First-principles data

DFT (r2SCAN) gives Au4KCs3 [#47] a Cs 5p electron count per atom (filled states) of 6.0, an occupied Cs 5p band center relative to the valence band maximum of -8.88 eV, a K 3p electron count per atom (filled states) of 6.0, an occupied K 3p band center relative to the valence band maximum of -14.25 eV, an Au 5d electron count per atom (filled states) of 9.9 and an occupied Au 5d band center relative to the valence band maximum of -2.51 eV.

r2SCAN+rVV10 gives C12H14CoN4O6S2 [#14] a N 2p electron count per atom (filled states) of 3.0, an occupied N 2p band center relative to the valence band maximum of -5.58 eV, a H 1s electron count per atom (filled states) of 0.5, an occupied H 1s band center relative to the valence band maximum of -7.59 eV, a S 3p electron count per atom (filled states) of 4.3 and an occupied S 3p band center relative to the valence band maximum of -2.73 eV.

DFT (r2SCAN) predicts that KScC2O6 [#148] has a K 3p electron count per atom (filled states) of 6.0, an occupied K 3p band center relative to the valence band maximum of -11.02 eV, a Sc 3d electron count per atom (filled states) of 1.2, an occupied Sc 3d band center relative to the valence band maximum of -3.78 eV, a C 2p electron count per atom (filled states) of 1.4 and an occupied C 2p band center relative to the valence band maximum of -5.86 eV.

DFT (r2SCAN) predicts that Sn3Ga4Au4 [#71] has an Au 5d electron count per atom (filled states) of 9.5, an occupied Au 5d band centre relative to EF of -5.19 eV, a Ga 4s electron count per atom (filled states) of 1.3, an occupied Ga 4s band centre relative to EF of -6.12 eV, a Ga 4p electron count per atom (filled states) of 2.1 and an occupied Ga 4p band centre relative to EF of -4.10 eV.

DFT (r2SCAN) predicts that CoZrGe [#62] has a Ge 4p electron count per atom (filled states) of 3.2 and an occupied Ge 4p band centre relative to EF of -3.58 eV.

DFT (r2SCAN) gives SnCuTi2 [#123] a Ti 3d electron count per atom (filled states) of 3.0, an occupied Ti 3d band centre relative to EF of -1.85 eV, a Cu 3d electron count per atom (filled states) of 9.7, an occupied Cu 3d band centre relative to EF of -3.31 eV, a Sn 5s electron count per atom (filled states) of 1.4 and an occupied Sn 5s band centre relative to EF of -8.44 eV.

DFT (r2SCAN) predicts that Zr5Ge2Te2 [#64] has a Te 5s electron count per atom (filled states) of 1.6, an occupied Te 5s band centre relative to EF of -12.83 eV, a Te 5p electron count per atom (filled states) of 4.3 and an occupied Te 5p band centre relative to EF of -4.62 eV.

DFT (r2SCAN) predicts that Ni2PrB2C [#139] has a C 2p electron count per atom (filled states) of 3.2 and an occupied C 2p band centre relative to EF of -4.78 eV.

DFT (r2SCAN) predicts that barium cerium oxide [#62] has an O 2p electron count per atom (filled states) of 4.9 and an occupied O 2p band center relative to the valence band maximum of -1.35 eV.

DFT (r2SCAN) predicts that Cu5Pd5La2 [#47] has a La 5d electron count per atom (filled states) of 2.1, an occupied La 5d band centre relative to EF of -3.03 eV, a La 4f electron count per atom (filled states) of 0.2, an occupied La 4f band centre relative to EF of -2.47 eV, a Pd 4d electron count per atom (filled states) of 9.3 and an occupied Pd 4d band centre relative to EF of -3.07 eV.

DFT (r2SCAN) predicts that ZrCoBN [P4/nmm] has a Zr 4d electron count per atom (filled states) of 2.5, an occupied Zr 4d band centre relative to EF of -4.00 eV, a Co 3d electron count per atom (filled states) of 7.8, an occupied Co 3d band centre relative to EF of -2.24 eV, a B 2p electron count per atom (filled states) of 2.4 and an occupied B 2p band centre relative to EF of -4.77 eV.

DFT (r2SCAN) predicts that MoCr8 [I4/mmm] has a Mo 4d electron count per atom (filled states) of 5.3, an occupied Mo 4d band centre relative to EF of -2.88 eV, a Cr 3d electron count per atom (filled states) of 5.0 and an occupied Cr 3d band centre relative to EF of -2.49 eV.

DFT (r2SCAN) predicts that Pd2CaBa [#166] has a Ba 5p electron count per atom (filled states) of 6.0, an occupied Ba 5p band centre relative to EF of -13.63 eV, a Pd 4d electron count per atom (filled states) of 9.7 and an occupied Pd 4d band centre relative to EF of -2.39 eV.

DFT (r2SCAN) predicts that Y5As2O10Br [C2/m] has an Y 4d electron count per atom (filled states) of 1.2, an occupied Y 4d band center relative to the valence band maximum of -3.22 eV, an As 4s electron count per atom (filled states) of 1.3, an occupied As 4s band center relative to the valence band maximum of -7.04 eV, an As 4p electron count per atom (filled states) of 1.8 and an occupied As 4p band center relative to the valence band maximum of -4.28 eV.

DFT (r2SCAN) predicts that IrMgGe2 [#63] has an Ir 5d electron count per atom (filled states) of 8.2, an occupied Ir 5d band centre relative to EF of -3.43 eV, a Ge 4s electron count per atom (filled states) of 1.5, an occupied Ge 4s band centre relative to EF of -9.14 eV, a Ge 4p electron count per atom (filled states) of 3.0 and an occupied Ge 4p band centre relative to EF of -4.11 eV.

r2SCAN+U gives VTiO4 [#1] a Ti 3d electron count per atom (filled states) of 1.9, an occupied Ti 3d band center relative to the valence band maximum of -4.66 eV, a V 3d electron count per atom (filled states) of 2.9, an occupied V 3d band center relative to the valence band maximum of -3.72 eV, an O 2p electron count per atom (filled states) of 4.9 and an occupied O 2p band center relative to the valence band maximum of -3.89 eV.

r2SCAN+rVV10 predicts that C22H32N2O5 [#1] has a N 2p electron count per atom (filled states) of 3.8 and an occupied N 2p band center relative to the valence band maximum of -4.71 eV.

r2SCAN+rVV10 predicts that C6N4S2Cl2 [#14] has a Cl 3p electron count per atom (filled states) of 5.0 and an occupied Cl 3p band center relative to the valence band maximum of -3.53 eV.

DFT (r2SCAN) gives Nb4InO5F [#123] an In 5s electron count per atom (filled states) of 1.8, an occupied In 5s band centre relative to EF of -3.27 eV, an In 5p electron count per atom (filled states) of 0.5, an occupied In 5p band centre relative to EF of -6.15 eV, a Nb 4d electron count per atom (filled states) of 3.4 and an occupied Nb 4d band centre relative to EF of -3.47 eV.

r2SCAN+U predicts that V2MnO5 [#63] has a Mn 3d electron count per atom (filled states) of 5.1, an occupied Mn 3d band center relative to the valence band maximum of -2.68 eV, a V 3d electron count per atom (filled states) of 2.9, an occupied V 3d band center relative to the valence band maximum of -3.54 eV, an O 2p electron count per atom (filled states) of 5.0 and an occupied O 2p band center relative to the valence band maximum of -4.22 eV.

r2SCAN+rVV10 gives InAgSeS [#24] an Ag 4d electron count per atom (filled states) of 9.8, an occupied Ag 4d band center relative to the valence band maximum of -3.11 eV, an In 5s electron count per atom (filled states) of 1.0, an occupied In 5s band center relative to the valence band maximum of -6.55 eV, an In 5p electron count per atom (filled states) of 1.5 and a Se 4p electron count per atom (filled states) of 4.7.

r2SCAN+rVV10 predicts that BaCa2BiAs [P4mm] has a Ba 5p electron count per atom (filled states) of 6.0, an occupied Ba 5p band center relative to the valence band maximum of -13.34 eV, a Bi 6s electron count per atom (filled states) of 1.8, an occupied Bi 6s band center relative to the valence band maximum of -9.16 eV, a Bi 6p electron count per atom (filled states) of 4.9 and an occupied Bi 6p band center relative to the valence band maximum of -0.56 eV.

DFT (r2SCAN) gives Ga2Pd2Mg3 [#166] a Pd 4d electron count per atom (filled states) of 9.4, an occupied Pd 4d band centre relative to EF of -3.70 eV, a Ga 4s electron count per atom (filled states) of 1.4, an occupied Ga 4s band centre relative to EF of -6.64 eV, a Ga 4p electron count per atom (filled states) of 2.9 and an occupied Ga 4p band centre relative to EF of -2.90 eV.

DFT (r2SCAN) predicts that InPF6 [#166] has an In 5s electron count per atom (filled states) of 2.0, an occupied In 5s band center relative to the valence band maximum of -0.45 eV, an In 5p electron count per atom (filled states) of 0.3, an occupied In 5p band center relative to the valence band maximum of -4.61 eV, a P 3p electron count per atom (filled states) of 0.8 and an occupied P 3p band center relative to the valence band maximum of -7.42 eV.

DFT (r2SCAN) predicts that ZrNb2Ga4 [I4/mmm] has a Zr 4d electron count per atom (filled states) of 3.0, an occupied Zr 4d band centre relative to EF of -1.91 eV, a Nb 4d electron count per atom (filled states) of 4.4, an occupied Nb 4d band centre relative to EF of -2.32 eV, a Ga 4s electron count per atom (filled states) of 1.0 and an occupied Ga 4s band centre relative to EF of -7.22 eV.

r2SCAN+U predicts that PuTlLiCl6 [#163] has a Cl 3p electron count per atom (filled states) of 5.4 and an occupied Cl 3p band center relative to the valence band maximum of -1.70 eV.

r2SCAN+rVV10 predicts that Bi4CuRh3Sr2 [#115] has a Rh 4d electron count per atom (filled states) of 8.6, an occupied Rh 4d band centre relative to EF of -2.11 eV, a Cu 3d electron count per atom (filled states) of 9.8, an occupied Cu 3d band centre relative to EF of -3.04 eV, a Bi 6s electron count per atom (filled states) of 1.7 and an occupied Bi 6s band centre relative to EF of -11.39 eV.

DFT (r2SCAN) gives La5Co2Ag2 [Cmce] a La 5d electron count per atom (filled states) of 2.3, an occupied La 5d band centre relative to EF of -1.64 eV, a La 4f electron count per atom (filled states) of 0.2, an occupied La 4f band centre relative to EF of -1.21 eV, a Co 3d electron count per atom (filled states) of 7.9 and an occupied Co 3d band centre relative to EF of -1.53 eV.

DFT (r2SCAN) predicts that cubic scandium(III) hydride has a Sc 3d electron count per atom (filled states) of 2.0, an occupied Sc 3d band centre relative to EF of -5.04 eV, a H 1s electron count per atom (filled states) of 1.2 and an occupied H 1s band centre relative to EF of -6.25 eV.

DFT (r2SCAN) predicts that GaNi5La12 [#71] has a La 5d electron count per atom (filled states) of 2.3, an occupied La 5d band centre relative to EF of -1.52 eV, a La 4f electron count per atom (filled states) of 0.2, an occupied La 4f band centre relative to EF of -1.37 eV, a Ni 3d electron count per atom (filled states) of 8.8 and an occupied Ni 3d band centre relative to EF of -2.17 eV.

DFT (r2SCAN) predicts that Pt2Y3Ge3 [#63] has an Y 4d electron count per atom (filled states) of 2.0, an occupied Y 4d band centre relative to EF of -2.76 eV, a Pt 5d electron count per atom (filled states) of 8.9, an occupied Pt 5d band centre relative to EF of -3.86 eV, a Ge 4s electron count per atom (filled states) of 1.4 and an occupied Ge 4s band centre relative to EF of -9.07 eV.

DFT (r2SCAN) gives Au6CuPd12 [#148] a Pd 4d electron count per atom (filled states) of 9.4, an occupied Pd 4d band centre relative to EF of -2.22 eV, a Cu 3d electron count per atom (filled states) of 9.8, an occupied Cu 3d band centre relative to EF of -1.75 eV, an Au 5d electron count per atom (filled states) of 9.7 and an occupied Au 5d band centre relative to EF of -4.00 eV.